DFT results

## ZnGa3ON3 [No. 1], Mn atom occupying a Zn lattice site, 1a site at (0.49, 0.5, 0.5)
r2SCAN with HSE06 band edges results
number of unpaired electrons in the +2 charge state: 3
number of unpaired electrons in the +1 charge state: 4
number of unpaired electrons in the 0 charge state: 5

## K3VO3S [P21/m], interstitial O
r2SCAN with HSE06 band edges results
number of unpaired electrons in the +1 charge state: 1
number of unpaired electrons in the 0 charge state: 0.00
number of unpaired electrons in the -1 charge state: 1
number of unpaired electrons in the -2 charge state: 0.00

## Mg2In2Se5 [No. 164], In-on-Se antisite defect, Wyckoff position 2d (1/3, 2/3, 0.4)
r2SCAN+rVV10 with HSE06 band edges results
remark: further charges may be stable
number of unpaired electrons in the +1 charge state: 0.00
number of unpaired electrons in the 0 charge state: 1
number of unpaired electrons in the -1 charge state: 0.00

## hexagonal antiperovskite Ba3SbN [No. 194], Sb vacancy defect
r2SCAN+rVV10 with HSE06 band edges results
remark: further charges may be stable
number of unpaired electrons in the +2 charge state: 1
number of unpaired electrons in the +1 charge state: 0.00